First-principles data

Within PBEsol, strontium at the yttrium position in rock-salt YN (x_Sr = 12.5%) is found to have a calculated largest E_g near the Fermi energy of 0.240 eV and a calculated E_LUMO − E_HOMO of 0.000 eV. Experiment gives undoped YN (Fm-3m) a band gap of 1.5 eV. calcium palladium phosphide (CaPd4P2) in P4_2/mnm, no. 136 was studied in MACE-MPA-0 (machine-learned potential), where its lowest zone-center optical phonon frequency (negative if imaginary) equals 53.47 cm⁻¹. Within r²SCAN, a neutral Zr-on-Al antisite in ZrAgAl in P31m (27-atom cell, from the pure elements) is found to have a formation energy E_f of 2.22 eV. Within r²SCAN, a neutral native calcium interstitial in calcium aluminum oxide (Ca2AlO4) in I4/mmm, no. 139 (35-atom supercell) is found to have a density of electronic states g(E) within roughly 0.4 eV on either side of the Fermi level of 0.608 states/eV per atom. NbF4 in I4/mmm was studied in r2SCAN+D3(BJ), where its calculated band gap equals 0.00 eV. Mg2Cd2Zn4Te5Se3 in Pm, no. 6 was studied in HSE06, where its calculated band gap equals 1.72 eV. Within LDA, the (10-11) face of GeSi5 in R32, no. 155 (H-passivated thin film, t = 11.1 Å) is found to have a surface formation energy with respect to the bulk and H2 molecules of 0.056 J/m^2. A neutral vacant chlorine site (4-fold site) in KGeCl3 in P-1, no. 2 (30-atom supercell) was studied in PBEsol, where its total spin moment m_s of the cell equals 1 μ_B and its largest on-site spin moment equals 0.214 μ_B.